DFT results

a-In–Ga–Zn–O with cation ratio In:Ga:Zn = 5:1:3, H atom (neighbours In at 1.86 Å (which has 5 O), Zn at 1.97 Å (3 O); nearest O at 2.82 and 2.92 Å) at an O vacancy holding two H (charge +2; as one H on metal and a hydroxyl; the missing O was bonded to 2 In and 2 Zn; nearest metals In at 1.9 Å, Zn at 2.1 Å, Zn at 2.2 Å, In at 2.6 Å and Zn at 3.7 Å) / HSE06 on r2SCAN geometries (remark: such values missed their lab check, which had only other elements; a learned potential made the glass) / ²H NMR quadrupolar coupling parameter C_Q: 0.050 MHz / ηQ: 0.10
amorphous indium-gallium oxide (2:1 In:Ga), H atom (of a hydroxyl; nearest O at 1.011 and 1.57 Å; its O has Ga at 1.93 Å (which has 6 O), In at 2.08 Å (5 O)) at an O vacancy holding two H (charge +2; as one H on metal and a hydroxyl; the missing O was bonded to 2 In and 2 Ga; nearest metals Ga at 1.8 Å, Ga at 1.9 Å, In at 2.7 Å, In at 3.2 Å and Ga at 3.5 Å) / r2SCAN meta-GGA (remark: such values missed their lab check, which had only other elements; a learned potential made the glass; includes a lasting rearrangement of the glass) / ²H NMR quadrupolar coupling parameter C_Q: 0.165 MHz / ηQ: 0.09